Computed values

Calculations on Fe_Si in Si-I (charge 0, spin 2, about Cs symmetry, nucleus: Si with 3 Si at 2.34 to 2.36 Å and 1 Fe at 2.44 Å, 2.44 Å from the atom with the most spin) with DD-PBE0 on HSE06 geometries yield a Voronoi spin population of the atom of -0.035 electrons. Calculations on Li on In's site in bixbyite In2O3 (Ia-3) (charge -1, spin 1/2, on the In site with 6 O at a mean 2.19 Å, about C1 symmetry, nucleus: O with 4 In at 2.16 to 2.28 Å, 2.64 Å from the atom with the most spin) with HSE06 (remark: this charge is never the stable one) yield a p contribution to the site's PAW-sphere spin magnetisation of 0.073 electrons. With ωB97M-V//ωB97X-D3(BJ), we obtain for the gas-phase dissociative electron attachment e⁻ + SnH3Me → SnH2Me + H⁻ (remark: not checked against measurements) a thermochemical onset at 0 K of 2.46 eV. Calculations on Pmmn Cu3Al(100) under a thin melt-quenched SiO2 layer (layer of 39 atoms per nm², mean of 2 samples, 92 Å² surface cell, with the a axis shorter than b) with LAK + Boltzmann transport (remark: the same calculation in r2SCAN missed its lab check on pure metals; a learned potential made the layer) yield a 1 - p (0 for a specular surface) of 0.513, a resistivity size-effect coefficient per surface, Δρ × t, thick-film limit, average over current directions of 9.05 μΩ cm nm, an excess resistivity × film thickness per surface, thick-film limit, for current flow along [001] of 8.59 μΩ cm nm and an excess resistivity × film thickness per surface, thick-film limit, for current flow along [010] of 9.52 μΩ cm nm. Calculations on V_O in hafnon (HfSiO4) (lowest-energy configuration for each charge state) with HSE06 (remark: the spin is unsure; not checked against measurements) yield a min eig(P_ij), elastic dipole tensor, q = -2, E_F − E_VBM = 0 (positive for expansion) of -0.6 eV, a second-largest principal value of the elastic dipole tensor P_ij at q = -2 with the Fermi level at the valence band edge (positive sign for expansion) of 1.3 eV and a P_1 in the -2 charge state for E_F = E_v (elastic dipole principal values ordered P_1 ≥ P_2 ≥ P_3, positive for dilatation of the crystal) of 8.3 eV. With r²SCAN+rVV10//rev-vdW-DF2, we obtain for the reaction AlBr2I* → AlBr2* + I* on Al/Sc-terminated Al3Sc(111) (remark: the same calculation in rev-vdW-DF2 missed its lab check; the saddle has no imaginary mode on a rigid slab) a forward barrier E_a,fwd, referenced to the adsorbed reactant of 0.12 eV and a transition-state energy relative to the gas-phase reactant of -2.20 eV. With HSE06, we obtain for V_O–V_Ga in InGaZnO4 (P2/m) (with an ordered cation distribution, O site with local environment 2 Ga + 2 Zn, mean neighbour distance 1.99 Å, net spin moment 1 μB when the charge is +2 and 2 μB when it is +1, in a metastable geometry when it is +2) (remark: may be a broken-symmetry spin state; one charge is never the lowest (negative U); such values missed their lab check) an effective phonon energy at charge +2, +2/+1 configuration coordinate of 26 meV, a relaxation energy in charge state +1, from the equilibrium geometry of charge state +2 of 0.99 eV, an electron–phonon coupling strength (Huang–Rhys factor) in charge state +1, from the geometry of charge state +2 of 29, an effective phonon energy at charge +1, +2/+1 configuration coordinate of 29 meV and a photoluminescence linewidth at 0 K for recombination of a conduction-band electron with the defect in charge state +2 of 0.43 eV. With r2SCAN, we obtain for an O atom (bonded to 1 Ga and 2 Zn; 2.46 Å from the defect) at interstitial H (charge -1; as H on metal; nearest metals Zn at 1.7 Å, Zn at 1.9 Å, In at 2.2 Å, Zn at 2.7 Å and Ga at 3.5 Å) in amorphous multicomponent oxide with In, Ga and Zn cations in a mole ratio of 1:1:2 (remark: such values missed their lab check; a learned potential made the glass; usually not the lowest form at this charge) a nuclear quadrupole coupling constant C_Q of ¹⁷O of 3.56 MHz and an asymmetry parameter of the nuclear quadrupole interaction of 0.08. With rev-vdW-DF2, we obtain for an ordered monolayer of the phosphonic acid C12H11O3P (R-PO(OH)2 → RPO3H* + ½ H2, R = biphenyl-4-yl) on clean Ru(0001) single-crystal surface (packing density 3.17 molecules/nm², 1 per supercell) (remark: this kind of calculation missed its lab check; such tilts were far too large) a tail tilt angle θ from the surface normal of 41 °. With r2SCAN, we obtain for a Si dangling bond (backed by two Ge and one O) with added CH3 near the interface of HfO2/SiO2 on Si0.75Ge0.25(001) strained to Si (0.4 Å into Si0.75Ge0.25 from interface 4, the lower-side (001) Si0.75Ge0.25–SiO2 interface) (remark: one site in one model; shallow levels aren't counted; a lower structure may be missing) a lowest-energy charge state over the entire Si0.75Ge0.25 bandgap of 0.00 e. Calculations on H⁻ production by DEA to gas-phase SiH2(OH) with SiH(OH) as the neutral fragment with B2GP-PLYP-D3(BJ)//ωB97X-D3(BJ) (remark: not checked against measurements) yield a thermochemical onset at 0 K of 1.86 eV. Calculations on the second transition state in the aqueous oxidation of the Ge-H bond of GeF3-H by HO2⁻ (3 further explicit waters, etchant at 1 mol/L, multistep oxidation; at this point: 4 H transfers) with B3LYP-D4/C-PCM yield a germanium–hydrogen separation along the bond to the leaving group of 1.523 Å and an imaginary frequency magnitude of 513 1/cm. Calculations on atomic Ir adsorbed on Ir(111) precovered with 3.9 CO per nm² (1.03 nm² cell) with rev-vdW-DF2 yield a shortest Ir(adsorbate)–Ir(surface) bond length of 2.48 Å. Calculations on the reaction Si-O + CH3OH → Si-OCH3 + H-O of one molecule with one Si-O bond in SiO2 glass (for one representative 1.63 Å Si–O bond, attacked Si coordinated by 4 O, leaving O by 2 Si, Si–O–Si angle 126°) with transition-state theory on r²SCAN+rVV10 (remark: not checked against measurements; a learned potential made the glass; the highest of 2 saddles; no tunnelling or back reaction) yield a log10(A/s⁻¹) at 25 °C (ZPE term included in A) of 14.1, a log10(k/s⁻¹) at 400 °C, with the molecule already next to the bond of 4.1, a decadic logarithm of the rate in s⁻¹, normalised per bond, with the dissolved molecules in equilibrium with 1 bar of gas at 400 °C of -6.4, a log10(A/s⁻¹) at 400 °C (ZPE term included in A) of 13.1, a log10(k/s⁻¹) at 900 °C, with the molecule already next to the bond of 7.6 and a decadic logarithm of the rate in s⁻¹, normalised per bond, with the dissolved molecules in equilibrium with 1 bar of gas at 900 °C of -2.0. Calculations on a Si atom (in C2H7NSi; bonded to H and N, and to 2 Ru and Al of the surface) of reacted SiH3(NMe2) (split into C2H7NSi (on Al and Ru) and 2 × H (on Ru)) on clean RuAl(110) (at a coverage of 1.00/nm²) with r²SCAN+rVV10 (remark: other products may be lower) yield a d(Si–H) of 1.50 Å, a d(Si–N) of 1.85 Å, a Si–Ru bond length to the surface of 2.35 Å, a Si–Al bond length to the surface of 2.60 Å and a vertical distance above the highest heavy atom of the adsorbate-free surface of 1.9 Å. With LDA, we obtain for orthorhombic Pca2₁ Hf0.25Zr0.75O2 (fully relaxed, single Zr24Hf8O64 SQS) a mean static dielectric constant at fixed strain of 23.6, a static dielectric tensor component ε_11 at fixed strain, with 1 along the long axis a of 20.7, a static dielectric constant along b at fixed strain of 26.0 and a κ along the polar axis c (static, fixed strain) of 24.2.